Computed values

Q: What does r²SCAN+D3(BJ)-ATM give for Ge2H6O2Te (Cmcm)?
A: The energy of formation is 0.0 eV/atom.

Q: What does r2SCAN give for Cs2PdSe2 (Immm)?
A: The energy of formation is -1.1 eV/atom.

Task: estimate the LDA result for WMo2Se6 (P-6m2) (remark: doubtful: it includes the strain energy of another functional's geometry).
Answer: energy of formation -0.7 eV/atom

Q: What does PBEsol give for La4Pt3Zn (Pmm2)?
A: The energy of formation is -0.9 eV/atom.

Q: What does optB86b-vdW give for MgZrRhIn (F-43m)?
A: The energy of formation is -0.5 eV/atom.

Task: estimate the MACE-MPA-0 (machine-learned potential) result for IrAgCu2 (P2/m).
Answer: energy of formation 0.2 eV/atom

Task: estimate the PBEsol result for Ti4InGeN2 (P-6m2).
Answer: energy of formation -1.3 eV/atom

Q: What does TM give for AgAu2PdIn2 (P3m1) (remark: doubtful: it includes the strain energy of another functional's geometry)?
A: The energy of formation is -0.2 eV/atom.